Computed values

[LAK with a full core hole on r2SCAN geometries] amorphous InZnO_x (In/Zn = 1/3), O atom (neighbours Zn at 1.97 Å (which has 4 O), Zn at 2.01 Å (4 O), In at 2.10 Å (5 O), In at 2.34 Å (6 O)), melt-quench model no. 5, without defects, 1 eV smearing, energy calibration from the experimental ZnO peak position (remark: not checked against measurements; a learned potential made the glass): cross section at the 1st of 2 maxima in the O K-edge NEXAFS spectrum = 1.12 Mb, O K-edge absorption cross section at the 2nd of 2 peaks = 0.61 Mb
[LAK with a full core hole on r2SCAN geometries] amorphous InZnO_x (In/Zn = 1/2), O atom (neighbours Zn at 1.94 Å (which has 4 O), Zn at 1.95 Å (4 O), Zn at 2.06 Å (4 O), In at 2.07 Å (5 O)), melt-quench model no. 6, without defects, 1 eV smearing, energy calibration from the experimental ZnO peak position (remark: not checked against measurements; a learned potential made the glass): cross section at the 1st of 3 maxima in the O K-edge NEXAFS spectrum = 0.82 Mb, O K-edge absorption cross section at the 2nd of 3 peaks = 1.00 Mb, O K-edge XAS peak height (absolute cross section, 3rd of 3 peaks) = 0.46 Mb
[LAK with a full core hole on r2SCAN geometries] amorphous In-Ga-Zn-O (In:Ga:Zn = 1:4:1), O atom (neighbours Ga at 1.84 Å (which has 4 O), Ga at 1.89 Å (5 O), Ga at 2.22 Å (5 O); 3.43 Å from the defect) at an O vacancy (charge 0; the missing O was bonded to 3 Ga; nearest metals Ga at 1.5 Å, Ga at 1.6 Å, Ga at 2.6 Å, Ga at 3.5 Å and Zn at 3.5 Å), 1 eV smearing, energy calibration from the experimental ZnO peak position (remark: not checked against measurements; a learned potential made the glass): cross section at the 1st of 4 maxima in the O K-edge NEXAFS spectrum = 0.92 Mb, O K-edge absorption cross section at the 2nd of 4 peaks = 0.83 Mb, O K-edge XAS peak height (absolute cross section, 3rd of 4 peaks) = 0.81 Mb, σ_peak (O K-edge, peak 4 of 4) = 0.39 Mb
[r2SCAN with a full core hole] amorphous InGaZnO4 of low density (5.24 g/cm³), O atom (of a hydroxyl; neighbours Zn at 2.12 Å (which has 4 O), In at 2.29 Å (5 O), In at 2.60 Å (6 O); H at 0.986 Å; 0.99 Å from the defect) at interstitial H (charge +1; as a hydroxyl; nearest metals Zn at 2.6 Å, Zn at 2.6 Å, In at 2.8 Å, In at 2.9 Å and Ga at 3.2 Å), 1 eV broadening, energy scale calibrated to ZnO's measured peak (remark: not checked against measurements; a learned potential made the glass): cross section at the 1st of 2 maxima in the O K-edge NEXAFS spectrum = 1.02 Mb, O K-edge absorption cross section at the 2nd of 2 peaks = 1.23 Mb
[LAK with a full core hole on r2SCAN geometries] amorphous GaZnO_x (Ga/Zn = 1/5), O atom (neighbours Ga at 1.84 Å (which has 4 O), Zn at 1.90 Å (3 O), Zn at 1.95 Å (4 O); 2.86 Å from the defect) at an O vacancy (charge 0; the missing O was bonded to 4 Zn; nearest metals Zn at 1.6 Å, Zn at 1.7 Å, Zn at 1.7 Å, Zn at 2.0 Å and Zn at 3.1 Å), 1 eV smearing, energy calibration from the experimental ZnO peak position (remark: not checked against measurements; a learned potential made the glass): cross section at the 1st of 3 maxima in the O K-edge NEXAFS spectrum = 0.74 Mb, O K-edge absorption cross section at the 2nd of 3 peaks = 0.97 Mb, O K-edge XAS peak height (absolute cross section, 3rd of 3 peaks) = 0.51 Mb
[r2SCAN with half a core hole] amorphous In-Ga oxide (In:Ga = 2:1), O atom (of a hydroxyl; neighbours Ga at 1.86 Å (which has 5 O), In at 2.16 Å (5 O); H at 1.026 Å; 1.03 Å from the defect) at interstitial H (charge +1; as a hydroxyl; nearest metals In at 2.3 Å, Ga at 2.4 Å, Ga at 2.7 Å, In at 3.0 Å and In at 3.2 Å), 1 eV broadening, energy scale calibrated to ZnO's measured peak (remark: not checked against measurements; a learned potential made the glass): cross section at the 1st of 3 maxima in the O K-edge NEXAFS spectrum = 0.57 Mb, O K-edge absorption cross section at the 2nd of 3 peaks = 0.81 Mb, O K-edge XAS peak height (absolute cross section, 3rd of 3 peaks) = 1.25 Mb
[LAK with a full core hole on r2SCAN geometries] amorphous GaZnO_x (Ga/Zn = 5/1), O atom (neighbours Ga at 1.86 Å (which has 4 O), Ga at 1.90 Å (5 O), Ga at 1.99 Å (5 O)), melt-quench model no. 5, without defects, 1 eV smearing, energy calibration from the experimental ZnO peak position (remark: not checked against measurements; a learned potential made the glass): cross section at the 1st of 4 maxima in the O K-edge NEXAFS spectrum = 1.18 Mb, O K-edge absorption cross section at the 2nd of 4 peaks = 1.18 Mb, O K-edge XAS peak height (absolute cross section, 3rd of 4 peaks) = 0.56 Mb, σ_peak (O K-edge, peak 4 of 4) = 0.50 Mb
[LAK with a full core hole on r2SCAN geometries] amorphous GaZnO_x (Ga/Zn = 1/1), O atom (neighbours Ga at 1.91 Å (which has 5 O), Zn at 1.98 Å (4 O), Zn at 2.00 Å (5 O), Zn at 2.02 Å (4 O)), melt-quench model no. 8, without defects, 1 eV smearing, energy calibration from the experimental ZnO peak position (remark: not checked against measurements; a learned potential made the glass): cross section at the 1st of 4 maxima in the O K-edge NEXAFS spectrum = 0.95 Mb, O K-edge absorption cross section at the 2nd of 4 peaks = 0.91 Mb, O K-edge XAS peak height (absolute cross section, 3rd of 4 peaks) = 0.59 Mb, σ_peak (O K-edge, peak 4 of 4) = 0.43 Mb
[LAK with a full core hole on r2SCAN geometries] amorphous InGaO_x (In/Ga = 1/2), O atom (neighbours Ga at 1.82 Å (which has 5 O), Ga at 1.97 Å (5 O), In at 2.09 Å (5 O)), melt-quench model no. 5, without defects, 1 eV smearing, energy calibration from the experimental ZnO peak position (remark: not checked against measurements; a learned potential made the glass): cross section at the 1st of 2 maxima in the O K-edge NEXAFS spectrum = 0.76 Mb, O K-edge absorption cross section at the 2nd of 2 peaks = 0.90 Mb
[r2SCAN with a full core hole] amorphous InGaO_x (In/Ga = 1/5), O atom (neighbours Ga at 1.82 Å (which has 4 O), Ga at 1.86 Å (5 O), Ga at 2.10 Å (5 O); 2.21 Å from the defect) at an O vacancy (charge +2; the missing O was bonded to 3 Ga; nearest metals Ga at 2.0 Å, Ga at 2.0 Å, Ga at 2.3 Å, Ga at 2.8 Å and Ga at 3.0 Å), 1 eV smearing, energy calibration from the experimental ZnO peak position (remark: not checked against measurements; a learned potential made the glass): cross section at the 1st of 3 maxima in the O K-edge NEXAFS spectrum = 0.97 Mb, O K-edge absorption cross section at the 2nd of 3 peaks = 0.96 Mb, O K-edge XAS peak height (absolute cross section, 3rd of 3 peaks) = 0.48 Mb
[r2SCAN with half a core hole] amorphous In-Ga-Zn-O (In:Ga:Zn = 2:1:3), O atom (neighbours Zn at 1.92 Å (which has 4 O), Ga at 2.07 Å (5 O), Zn at 2.24 Å (5 O), In at 2.30 Å (5 O), In at 2.34 Å (5 O); 2.88 Å from the defect) at an O vacancy (charge +2; the missing O was bonded to 3 In and 1 Zn; nearest metals In at 2.3 Å, In at 2.3 Å, In at 2.4 Å, Zn at 2.8 Å and Zn at 3.3 Å), 1 eV smearing, energy calibration from the experimental ZnO peak position (remark: not checked against measurements; a learned potential made the glass): cross section at the 1st of 4 maxima in the O K-edge NEXAFS spectrum = 1.06 Mb, O K-edge absorption cross section at the 2nd of 4 peaks = 0.96 Mb, O K-edge XAS peak height (absolute cross section, 3rd of 4 peaks) = 0.87 Mb, σ_peak (O K-edge, peak 4 of 4) = 0.43 Mb
[r2SCAN with a full core hole] amorphous InZnO_x (In/Zn = 5/1), O atom (neighbours In at 2.06 Å (which has 5 O), In at 2.07 Å (6 O), In at 2.15 Å (6 O)), melt-quench model no. 7, without defects, 1 eV smearing, energy calibration from the experimental ZnO peak position (remark: not checked against measurements; a learned potential made the glass): cross section at the 1st of 3 maxima in the O K-edge NEXAFS spectrum = 1.20 Mb, O K-edge absorption cross section at the 2nd of 3 peaks = 0.71 Mb, O K-edge XAS peak height (absolute cross section, 3rd of 3 peaks) = 0.61 Mb
[r2SCAN with a full core hole] amorphous In-Ga-Zn-O (In:Ga:Zn = 3:2:1), O atom (neighbours Zn at 1.92 Å (which has 5 O), In at 2.14 Å (5 O), In at 2.28 Å (6 O), In at 2.44 Å (5 O)), melt-quench model no. 4, without defects, 1 eV smearing, energy calibration from the experimental ZnO peak position (remark: not checked against measurements; a learned potential made the glass): cross section at the 1st of 4 maxima in the O K-edge NEXAFS spectrum = 1.07 Mb, O K-edge absorption cross section at the 2nd of 4 peaks = 0.91 Mb, O K-edge XAS peak height (absolute cross section, 3rd of 4 peaks) = 0.51 Mb, σ_peak (O K-edge, peak 4 of 4) = 0.37 Mb
[r2SCAN with a full core hole] amorphous In-Ga-Zn-O (In:Ga:Zn = 4:1:1), O atom (neighbours Zn at 1.95 Å (which has 4 O), Zn at 1.99 Å (4 O), In at 2.07 Å (5 O), In at 2.20 Å (6 O)), melt-quench model no. 6, without defects, 1 eV smearing, energy calibration from the experimental ZnO peak position (remark: not checked against measurements; a learned potential made the glass): cross section at the 1st of 2 maxima in the O K-edge NEXAFS spectrum = 1.26 Mb, O K-edge absorption cross section at the 2nd of 2 peaks = 0.73 Mb
[r2SCAN with a full core hole] amorphous InGaO_x (In/Ga = 1/1), O atom (neighbours Ga at 1.90 Å (which has 3 O), In at 2.10 Å (6 O), In at 2.17 Å (6 O); 2.13 Å from the defect) at an O vacancy (charge 0; the missing O was bonded to 1 In and 2 Ga; nearest metals Ga at 1.5 Å, Ga at 1.7 Å, In at 2.3 Å, In at 3.5 Å and In at 3.6 Å), 1 eV smearing, energy calibration from the experimental ZnO peak position (remark: not checked against measurements; a learned potential made the glass): cross section at the 1st of 4 maxima in the O K-edge NEXAFS spectrum = 0.78 Mb, O K-edge absorption cross section at the 2nd of 4 peaks = 0.73 Mb, O K-edge XAS peak height (absolute cross section, 3rd of 4 peaks) = 0.81 Mb, σ_peak (O K-edge, peak 4 of 4) = 0.34 Mb
[r2SCAN with a full core hole] amorphous Ga-Zn oxide (Ga:Zn = 2:1), O atom (neighbours Ga at 1.90 Å (which has 4 O), Ga at 1.90 Å (4 O), Ga at 2.01 Å (5 O), Zn at 2.22 Å (5 O); 2.72 Å from the defect) at an O vacancy (charge +2; the missing O was bonded to 2 Ga and 1 Zn; nearest metals Zn at 2.4 Å, Ga at 2.5 Å, Ga at 2.8 Å, Ga at 2.9 Å and Zn at 3.3 Å), 1 eV broadening, energy scale calibrated to ZnO's measured peak (remark: not checked against measurements; a learned potential made the glass): cross section at the 1st of 4 maxima in the O K-edge NEXAFS spectrum = 1.20 Mb, O K-edge absorption cross section at the 2nd of 4 peaks = 0.93 Mb, O K-edge XAS peak height (absolute cross section, 3rd of 4 peaks) = 0.90 Mb, σ_peak (O K-edge, peak 4 of 4) = 0.54 Mb